Simulation summary

| Crystal | System | Method | Remark | Result |
|---|---|---|---|---|
| amorphous InGaZnO4 generated with a cooling rate of 3 K/ps | O atom (neighbours Ga at 1.88 Å (which has 4 O), Ga at 1.89 Å (3 O), Ga at 1.92 Å (4 O); 3.01 Å from the defect) at an O vacancy (charge 0; the missing O was bonded to 1 In and 2 Ga; nearest metals Ga at 1.7 Å, In at 1.9 Å, Ga at 2.4 Å, In at 3.3 Å and Ga at 3.4 Å) | LAK ΔSCF on r2SCAN geometries | not checked against measurements; a learned potential made the glass | O 1s XPS binding energy shift vs. the mean over O atoms in the defect-free film 0.06 eV |
| atomistic model 3 of SiO2 on the (001) surface of silicon | O atom (bonded to 2 Si at 1.56 to 1.75 Å with an angle of 136°; 2.3 Å from the defect's centre; 3.1 Å into the amorphous SiO2 from the interface) at interstitial H (charge -1; 4.5 Å into the amorphous SiO2 from the interface) in a stack | HSE06 ΔSCF | atoms' shifts narrowly missed their lab check; one small model of the interface | XPS binding-energy shift of O 1s from the same atom's defect-free value -2.72 eV |
| La-doped HfO2/SiO2/Si(001) | O atom (bonded to 4 Hf at 2.16 to 2.44 Å; 5.3 Å into the amorphous HfO2 from the SiO2/HfO2 interface nearest the channel's lower face) in a stack | r2SCAN ΔSCF on HSE06 geometries | atoms' shifts narrowly missed their lab check; one small model of the interface; includes this model's interface dipole | O 1s XPS chemical shift referenced to the mean line in the interior of the amorphous SiO2 above the channel -1.79 eV |
| (101) surface of α-cristobalite SiO2 with a single-silanol density of 4.9 nm⁻² | O atom (in C2H7O3Si; bonded to C and Si; one of 2 alike) of the adsorbed product of the step O-Si(nPr)(OMe)2* + H2O → O-Si(OH)(OMe)2* + C3H8 (earlier: Si(nPr)(OMe)3 binds at O-H and loses OMe as MeOH), θ = 0.61 nm⁻² | PBEsol ΔSCF on r2SCAN+rVV10 geometries | not checked against measurements; the product may have lower forms | core-level O 1s binding-energy shift (relative to O bonded to C and Si in gaseous Si(nPr)(OMe)3) 0.35 eV |
| amorphous mixed oxide of indium, gallium and zinc in the atomic proportions 2:1:1 | O atom (neighbours Ga at 1.84 Å (which has 3 O), In at 2.13 Å (6 O), In at 2.15 Å (6 O); 3.07 Å from the defect) at an O vacancy (charge 0; the missing O was bonded to 1 In, 1 Ga and 1 Zn; nearest metals Zn at 1.5 Å, Ga at 1.7 Å, In at 2.1 Å, Ga at 2.9 Å and Zn at 3.5 Å) | HSE06 ΔSCF on r2SCAN geometries | not checked against measurements; a learned potential made the glass | O 1s XPS binding energy shift vs. the mean over O atoms in the defect-free film -0.28 eV |
| amorphous mixed oxide of indium, gallium and zinc in the atomic proportions 1:3:2 | O atom (of a hydroxyl; neighbours Ga at 1.88 Å (which has 4 O), In at 2.14 Å (5 O); H at 1.007 Å; 1.01 Å from the defect) at interstitial H (charge +1; as a hydroxyl; nearest metals Ga at 2.4 Å, In at 2.7 Å, In at 2.7 Å, Ga at 3.0 Å and Zn at 3.3 Å) | HSE06 ΔSCF on r2SCAN geometries | a learned potential made the glass; without the cell's charged background, about 0.2 eV higher per unit of positive charge | O 1s XPS binding energy shift vs. the mean over O atoms in the defect-free film 1.25 eV |
| a-Al2O3/a-InGaZnO4 stack | O atom (bonded to 4 Al at 1.77 to 2.11 Å; 4.1 Å from the defect's centre; 4.5 Å into the amorphous Al2O3 from the interface) at an O vacancy (charge +2; 0.4 Å into the amorphous Al2O3 from the interface) in a stack | PBEsol ΔSCF on HSE06 geometries | atoms' shifts narrowly missed their lab check; one small model of the interface; includes a wider rearrangement of the stack; atoms move off their sites | XPS binding-energy shift of O 1s from the same atom's defect-free value 1.43 eV; initial-state component of the O 1s CLS vs. the same atom in the defect-free cell 1.42 eV; final-state component of the O 1s CLS vs. the same atom in the defect-free cell 0.01 eV |